Simulation summary

| formula | method | shortest nearest-neighbor distance across the interface [Å] | interfacial dipole energy [eV] |
|---|---|---|---|
| body-centered cubic V(110)/hexagonal GaN(10-10) stack | r2SCAN+rVV10 | 1.91 | 0.879 |
| hexagonal Co(10-11)/cubic CaO(100) stack | r2SCAN+rVV10 | 2.01 | 2.37 |
| orthorhombic NbB(010)/zinc-blende BN(100) stack | r2SCAN+rVV10 | 1.93 | -2.87 |
| tetragonal Cr<sub>5</sub>B<sub>3</sub>(101)/orthorhombic Na<sub>2</sub>PtO<sub>2</sub>(010) stack | r2SCAN+rVV10 | 1.36 | 2.02 |
| trigonal Sb<sub>2</sub>Te(0001)/orthorhombic PdP<sub>2</sub>O<sub>6</sub>(210) stack | r2SCAN+rVV10 | 2.63 | -3.04 |
| monoclinic Co<sub>2</sub>Al<sub>9</sub>(001)/TiO<sub>2</sub>(110) [P4<sub>2</sub>/mnm] stack | r2SCAN+rVV10 | 1.90 | -0.667 |
| rhombohedral BaSnF6 (11-20) with an orthorhombic SrSn (111) overlayer, fit 3 | r2SCAN+rVV10 | 2.38 | -0.235 |
| R-3c Ni3C(10-14) on F-43m AlSb(100) | r2SCAN+rVV10 | 2.32 | -0.736 |